According to DFT-r2SCAN, tetragonal Ta3Si2 (tantalum silicide) (P4/mbm, tetragonal) has a ρ_calc of 12.76 g/cm³, an energy above the convex hull of competing phases of 44 meV/atom, a cohesion energy of 7.21 eV atom⁻¹ and an electronic density of states at the Fermi level N(E_F) of 0.57 per eV per atom.
According to DFT-r2SCAN, L12 Cu3Au (Pm-3m) has a ρ_calc of 12.36 g/cm³, an energy above the convex hull of competing phases of -10 meV/atom, a cohesion energy of 3.82 eV atom⁻¹ and an electronic density of states at the Fermi level N(E_F) of 0.26 per eV per atom.
According to DFT-r2SCAN, orthorhombic PuPdAl intermetallic (Imma, orthorhombic) has a ρ_calc of 10.96 g/cm³, an energy above the convex hull of competing phases of 10 meV/atom, a cohesion energy of 4.34 eV atom⁻¹ and an electronic density of states at the Fermi level N(E_F) of 1.16 per eV per atom.
At the r²SCAN+rVV10 level, Y2RuO6 (P21/c) shows a ρ_calc of 5.53 g/cm³, an energy above the convex hull of competing phases of 85 meV/atom and a cohesion energy of 6.21 eV atom⁻¹.